DFT results

Crystal; Case; Method; Remark; Lowest temperature of the ALD window (scanned from 50 to 400 °C) [°C]
thermal ALD of Mo on Mo(110) from Mo(PhEt)2, then O3; doses: 10 Pa for 2 s then 100 Pa for 10 s, with 5 s purges, PhEt: ethylbenzene; a mean-field microkinetic model on optB88-vdW//rev-vdW-DF2 (worse than guessing on published processes); "this model missed its lab check; the model has no sink for the precursor's carbon, so any that stays limits growth; saturation is unsure, as dense layers rebuild the surface"; 400
thermal ALD of rhodium on Rh(111) with [RhCl(PF3)2]2 as the precursor, followed by O3 and then H2; doses: 10 Pa for 2 s then 100 Pa for 10 s then 100 Pa for 10 s, with 5 s purges; a mean-field microkinetic model on r²SCAN+rVV10//rev-vdW-DF2 (worse than guessing on published processes); "this model missed its lab check; the slab's lower magnetic state isn't used; near this end, the cycles swing, perhaps falsely, and their mean is taken"; 100
thermal ALD of Ru on the Ru(0001) surface from bis(ethylcyclopentadienyl)ruthenium(II) and HCOOH; doses: 10 Pa for 2 s then 100 Pa for 10 s, with 5 s purges; a mean-field microkinetic model on optB88-vdW//rev-vdW-DF2 (worse than guessing on published processes); "this model missed its lab check; the model has no sink for the precursor's carbon, so any that stays limits growth"; 400
thermal atomic layer deposition of Ir on Ir(111) from IrH(CO)4 and H2O2, with IrH(CO)4 dosed first; doses: 10 Pa for 2 s then 100 Pa for 10 s, with 5 s purges; a mean-field microkinetic model on optB88-vdW//rev-vdW-DF2 (worse than guessing on published processes); "this model missed its lab check; the model has no sink for the precursor's carbon, so any that stays limits growth"; 50